Task: estimate the RPBE//r²SCAN+rVV10 result for the reaction HfCp2Cl2 → Hf(C5H5)2Cl* + Cl* (HfCp2Cl2 = dichlorobis(cyclopentadienyl)hafnium) on Ru (0001), bare (slab cell with a surface area of 1.01 nm²) (remark: not checked against measurements; other bonds change too).
Answer: reaction energy (from the separated reactants to the adsorbed products) 0.62 eV